Calculated properties

According to r2SCAN on r2SCAN+rVV10 geometries, a Hf atom (in C3H9HfO3; bonded to 3 O, and to 2 O of the surface) of the adsorbed product of the step O-H* + Hf(OMe)4 → O-Hf(OMe)3* + MeOH on hydroxylated monoclinic HfO2(-111), with 2.3 terminal OH and 2.3 bridging OH per nm² (coverage 0.76 per nm²) (remark: the product may have lower forms) has a ground-state Bader charge of Hf of 2.56 e, a final-state partial charge on Hf from Bader analysis, including the charge of the core hole of 2.69 e and a number of electrons gained by the adsorbate on core-hole formation from Bader analysis, which overestimates the charge transfer of 0.42.